Calculated properties

| Formula | Symmetry | System | Method | Remark | Result |
|---|---|---|---|---|---|
| hexagonal GaN (gallium nitride) | P6$_3$mc, #186 | primary knock-on gallium atom, WZ, PKA coordinated by 4 N, 192 atoms, 0 K, [0.91 -0.22 -0.69 -1] recoil, 48° to a PKA→bonded neighbor vector, impact parameter b = 0.9 Å for N 4.5 Å downrange | r²SCAN molecular dynamics | not checked against measurements | energy stored in the relaxed damage (after a recoil of 29.7 eV) 11.36 eV |
| Ga-vacancy defect near the interface of a pseudomorphically strained Al$_{0.5}$Ga$_{0.5}$N epilayer on GaN(0001) | - | 1.6 Å into Al$_{0.5}$Ga$_{0.5}$N from interface 1, Ga-face (0001) GaN against Al$_{0.5}$Ga$_{0.5}$N, site bonded to 4 N | r2SCAN meta-GGA | one site in one model; the same calculation in HSE06 missed its lab check | effective correlation energy U (charge -1) 0.41 eV; effective correlation energy U (charge -2) 0.38 eV |
| interstitial C in the subsurface of Si-terminated TaSi$_2$(10$\bar{1}$2) | - | C: 1.0 at./nm², strongest-binding site ≤ 2.15 Å deep | rev-vdW-DF2 | - | distance from C to the nearest Ta 2.41 Å |
| aqueous cleavage of the Ge-Ge bond of Ge(OGeH$_3$)(GeH$_3$)$_2$-GeH$_3$ (a cluster model of germanium under its native oxide) by OH⁻ | - | adduct-free direct pathway, 1 M etchant, 3 added explicit waters | ωB97M-V/SMD//B3LYP-D4 | this method missed its lab check; no saddle was found, so a constrained structure stands in for it | Gibbs energy of the first transition state relative to the separated reactants (Ge-O forms and Ge-Ge breaks, 25 °C) 67.5 kJ/mol |
| gaseous YI2(OH) | - | name: hydroxodiiodoyttrium | G0W0@ωB97X-D3(BJ)//ωB97X-D3(BJ) | not checked against measurements | binding energy of occupied level 1 (counted from the highest, with levels of like energy grouped) 9.6 eV; binding energy of occupied level 2 (counted from the highest, with levels of like energy grouped) 9.9 eV; binding energy of occupied level 3 (counted from the highest, with levels of like energy grouped) 10.2 eV; binding energy of occupied level 4 (counted from the highest, with levels of like energy grouped) 10.8 eV; binding energy of occupied level 5 (counted from the highest, with levels of like energy grouped) 12.4 eV; binding energy of occupied level 6 (counted from the highest, with levels of like energy grouped) 16.7 eV |
| hydroxylated monoclinic ZrO2(-111), with 2.3 terminal OH, 2.3 bridging OH and 2.3 H2O per nm² | - | reaction O-H* + AlCl3 → O-AlCl2* + HCl (first ligand exchange), 1.33 nm² cell | rev-vdW-DF2//r²SCAN+rVV10 | not checked against measurements | reaction energy (from the separated reactants to the separated products, at the best site found) -1.95 eV |
| cubic AuAl$_2$ (purple plague) | Fm$\bar{3}$m, #225 | Cu diffusing by the vacancy mechanism, substitutional on the Al site, paired with an Al vacancy, chemical potentials limited by the elemental phases or spontaneous vacancy formation, competing compounds neglected | RPBE on r²SCAN geometries | the same calculation in r2SCAN missed its lab check; an upper bound; diffusion in real samples may be far faster | activation energy of diffusion with equilibrium vacancies (Au-rich) 1.69 eV; activation energy of diffusion with equilibrium vacancies (Al-rich) 2.32 eV |
| (101) surface of α-cristobalite SiO$_2$ with 4.9 Q³ silanols per nm² | - | reaction Y-O-H* + SiMe3(NMe2) → Y-O-SiMe3* + HNMe2 (next cycle's ligand exchange; following O-H* + YCp3 → O-Y(C5H5)2* + CpH and then O-Y(C5H5)2* + H2O → O-Y(C5H5)(OH)* + CpH and then O-Y(C5H5)(OH)* + H2O → O-Y(OH)2* + CpH; the grafted Y is bonded to three O and one OH of the surface), 1.63 nm² supercell | r²SCAN+rVV10 | this method missed its lab check on barriers; a barrierless path may exist; a surface group had already gained or lost an atom, unlike in the equation; the reference surface relaxed to a lower form; the starting fragment isn't quite the equation's | activation barrier (from the adsorbed state) 1.35 eV; transition-state energy (relative to the separated reactants) 0.48 eV; reverse barrier (from the adsorbed products) 1.81 eV; overall barrier (largest rise from any state to a later one, desorption included) 1.35 eV |